Calculated properties

Compound & Space group & Case & Theory & Remark & Reduction of the lattice thermal conductivity at 300 K [%] & Added thermal resistivity at 300 K [m K/kW] \\
\hline
4H-SiC & - & H in an interstitial position (H_{i}), 4H polytype, charge -1, no free-carrier scattering, 1e20 defects/cm³, averaged over directions & r2SCAN + T-matrix and Boltzmann transport & this method missed its lab check on dopants that give free carriers; the defect's scattering is probably a little low & 37 & 1.3 \\
α-Al2O3 & - & P-on-O substitution (PO), charge -1, no free-carrier scattering, 1e20 defects/cm³, averaged over directions & HSE06 (partly with r2SCAN force constants) + T-matrix and Boltzmann transport & the same calculation in r2SCAN missed its lab check on dopants that give free carriers; the defect's scattering is probably a little low & 26 & 9.3 \\
Ge & - & B in an interstitial position (B_{i}), charge +1, no free-carrier scattering, 1e20 defects/cm³ & HSE06 (partly with r2SCAN force constants) + T-matrix and Boltzmann transport & the same calculation in r2SCAN missed its lab check on dopants that give free carriers; from a small supercell, whose images affect the defect strongly & 31 & 6.7 \\
B3 AlP & - & Be-on-Al substitution (BeAl), charge -1, no free-carrier scattering, 1e20 defects/cm³ & r2SCAN + T-matrix and Boltzmann transport & this method missed its lab check on dopants that give free carriers; the defect's scattering is probably a little low & 22 & 2.7 \\
AlN & - & Cl-on-N substitution (ClN), neutral, Cl relaxed off the site, 1e20 defects/cm³, averaged over directions & r2SCAN + T-matrix and Boltzmann transport & this method missed its lab check; the change in the bonds probably reaches beyond the atoms calculated & 72 & 7.5 \\
zinc blende Ge0.5Si0.5 & - & B-on-Si substitution (BSi), ordered model, charge -1, no free-carrier scattering, 1e20 defects/cm³ & HSE06 (partly with r2SCAN force constants) + T-matrix and Boltzmann transport & the same calculation in r2SCAN missed its lab check on dopants that give free carriers; the real, disordered material conducts heat much less well & 21 & 2.0 \\
β-Ga2O3 & C2/m & Na-on-Ga substitution (NaGa), octahedral Ga site, charge -2, no free-carrier scattering, 1e20 defects/cm³, averaged over directions & r2SCAN + T-matrix and Boltzmann transport & this method missed its lab check on dopants that give free carriers; the defect's scattering is probably a little low; probably a little high, from the phonon mesh & 12 & 7.3 \\
MgO & - & vanadium-on-Mg substitution, neutral, 3 unpaired electrons, 1e20 defects/cm³ & PBEsol (partly with r2SCAN force constants) + T-matrix and Boltzmann transport & the same calculation in r2SCAN missed its lab check; leaves out scattering by the defect's spin or reorientation & 10 & 2.1 \\
InP & - & C-on-In substitution (CIn), charge +1, no free-carrier scattering, 1e20 defects/cm³ & HSE06 (partly with r2SCAN force constants) + T-matrix and Boltzmann transport & the same calculation in r2SCAN missed its lab check on dopants that give free carriers; the defect's scattering is probably a little low & 62 & 23 \\
AlAs & - & Mg-on-Al substitution (MgAl), charge -1, no free-carrier scattering, 1e20 defects/cm³ & HSE06 (partly with r2SCAN force constants) + T-matrix and Boltzmann transport & the same calculation in r2SCAN missed its lab check on dopants that give free carriers; the defect's scattering is probably a little low & 45 & 8.3 \\
ZnInGaO4 & R3m & vacancy on Ga's site, ordered model, charge -3, no free-carrier scattering, 1e20 defects/cm³, averaged over directions & HSE06 (partly with r2SCAN force constants) + T-matrix and Boltzmann transport & the same calculation in r2SCAN missed its lab check on dopants that give free carriers; the defect's scattering is probably a little low; the real, disordered material conducts heat much less well; probably a little high, from the phonon mesh; a lower structure may have been missed; this charge state may not be the stable one & 30 & 17 \\